Calculations on tetragonal intermetallic Sc4AgIn3 (#123) with r2SCAN yield a closest Sc–Ag contact distance of 2.94 Å and a closest Sc–In contact distance of 3.09 Å.
With r2SCAN+rVV10, we obtain for MnSn3Se4 (Cmmm) a closest Mn–Se contact distance of 2.78 Å and a closest Sn–Se contact distance of 2.93 Å.
Calculations on triclinic intermetallic Sr4ZnSn (#2) with r2SCAN yield a shortest Zn–Zn distance of 2.57 Å, a closest Sr–Zn contact distance of 3.29 Å and a closest Sr–Sn contact distance of 3.39 Å.
Calculations on KScSiSe4 (P21/m) with r2SCAN+rVV10 yield a closest Si–Se contact distance of 2.23 Å, a closest Sc–Se contact distance of 2.68 Å and a closest K–Se contact distance of 3.15 Å.
With r2SCAN+rVV10, we obtain for monoclinic rubidium sodium telluride RbNa2Te2 (#11) a closest Na–Te contact distance of 3.00 Å and a closest Rb–Te contact distance of 3.57 Å.
With r2SCAN, we obtain for hexagonal chromium sulfide Cr3S4 (#176) a closest Cr–S contact distance of 2.36 Å.
Calculations on BaRhBiSb (Cmcm) with r2SCAN+rVV10 yield a closest Rh–Sb contact distance of 2.66 Å, a closest Rh–Bi contact distance of 2.70 Å and a closest Ba–Sb contact distance of 3.59 Å.
Calculations on Co6AlSi (P4/mmm) with r2SCAN yield a shortest Co–Co distance of 2.40 Å, a closest Co–Si contact distance of 2.40 Å and a closest Co–Al contact distance of 2.45 Å.
With r2SCAN, we obtain for monoclinic intermetallic Ba8SrAg2 (#12) a closest Sr–Ag contact distance of 3.22 Å and a closest Ba–Ag contact distance of 3.36 Å.
Calculations on Sc3CBr3 (P21/m) with r2SCAN yield a closest Sc–C contact distance of 2.17 Å and a closest Sc–Br contact distance of 2.70 Å.
With r2SCAN+rVV10, we obtain for Cm2SnI2 (P-3m1) a nearest-neighbour distance d(Cm–Sn) of 3.10 Å and a nearest-neighbour distance d(Cm–I) of 3.23 Å.
With r2SCAN, we obtain for monoclinic rubidium bismuth fluoride RbBi2F8 (#12) a closest Bi–F contact distance of 2.27 Å and a closest Rb–F contact distance of 2.93 Å.
With r2SCAN, we obtain for orthorhombic intermetallic Sr2LaAu (#38) a closest La–Au contact distance of 3.07 Å and a closest Sr–Au contact distance of 3.26 Å.
With r2SCAN, we obtain for tetragonal strontium palladium rhodium oxide Sr8PdRh3O16 (#82) a closest Rh–O contact distance of 1.97 Å, a closest Pd–O contact distance of 1.99 Å and a closest Sr–O contact distance of 2.44 Å.
With r2SCAN+rVV10, we obtain for trigonal rubidium scandium gold antimonide RbScAu2Sb2 (#164) a closest Au–Sb contact distance of 2.71 Å, a closest Sc–Au contact distance of 2.96 Å and a closest Rb–Sb contact distance of 3.67 Å.
Calculations on monoclinic lead yttrium neptunium oxide Pb2YNpO6 (#14) with r2SCAN+U yield a closest Np–O contact distance of 2.04 Å, a closest Y–O contact distance of 2.24 Å and a closest Pb–O contact distance of 2.38 Å.